Simulation summary

| crystal | space group | system | functional | result |
|---|---|---|---|---|
| Cd4SbP3 | Pc | (001) surface | r2SCAN+rVV10 | γ_surf 0.68 J/m2 |
| CdSb2 | I4_122 | temperature: 600, bands: hse06, doping: 19 | Boltzmann transport with scattering in proportion to the density of states (r2SCAN's bands fitted to HSE06's, with spin-orbit coupling) | n-type Seebeck coefficient S (10¹⁹ cm⁻³, 600 K, DOS-proportional scattering) -123 μV/K; Seebeck coefficient at 600 K and a hole concentration of 10¹⁹ cm⁻³ (scattering rate proportional to the DOS) 187 μV/K |
| KAg3Au2 | P6/mmm | (20-21) surface | DFT-r2SCAN | work function φ 3.52 eV |
| Li6S5Sn4 | C2/m | - | r2SCAN+rVV10 | calculated density 3.21 g/cm^3; E_compound − E_competing phases 69 meV atom⁻¹; E_coh per atom 3.58 eV per atom |
| ordered W0.75Mo0.25Se2 | P-6m2 | - | DD-r2SCANH with spin-orbit coupling | computed band gap 1.26 eV |
| FeMn2O3 | I-4m2 | temperature: 300 | PET-OMat, anharmonic (SCPH), static frequency at 300 K, on a structure that the potential relaxed and DFT didn't | lowest static optical phonon frequency at Γ (SCPH, ML potential, 300 K) 89 1/cm |
| Cu2O8Ti3 | C2/m | - | r2SCAN+U | V/N 10.9 Å³/atom |
| GeIr | Pnma | - | r2SCAN, from the optical spectrum | intraband plasma energy ħω_p 5.11 eV |
| Ga2Ni2V | P-3m1 | - | DFT-PBEsol | magnetic moment per atom 0.24 μB/atom |
| AuGa8Mg2(113) slab | P4/mmm | - | DFT-r2SCAN | γ_surf 0.52 J/m2 |
| AgCuTe4W | I222 | - | DFT-r2SCAN | magnetic moment per atom 0.00 μB/atom |
| ordered Be2Al2CSe1.5S1.5 | Pmm2 | - | DFT-r2SCAN | heat of formation -0.83 eV per atom |